First-principles data

Hf2 O8 Si1 Sn1 (Cmm2, #35), -1.5% biaxial strain in the (010) plane by GGA-PBE (remark: doubtful) => strain energy 9.070 meV per atom
HgS (P63mc), +2% uniaxial strain along [11-20], other dimensions held by GGA-PBEsol => strain energy 2.593 meV per atom, uniaxial stress σ (positive in tension) 1.619 GPa